{"formula": "α-quartz SiO2", "case": "O_{i}–Zr_{Si} complex, charge -1, spin 1/2, about C1 symmetry, nucleus: O with 2 Si at 1.59 to 1.62 Å, 2.57 Å from the atom with the most spin", "xc": "r2SCAN on HSE06 geometries", "¹⁷O quadrupole coupling constant [MHz]": -5.32, "spin density integrated over the atom's Voronoi cell [electrons]": 0.021}
{"formula": "gaseous In(CH3C(O)O)", "xc": "ωB97X-D3(BJ)", "permanent dipole moment [D]": 0.45}